Computed values

formula	symmetry	method	formation energy from the elements [eV atom⁻¹]
PtPd5Ni6	Pmm2	MACE-MPA-0 (machine-learned potential)	0.04
titanium(II) telluride	P-6m2	HSE	-0.73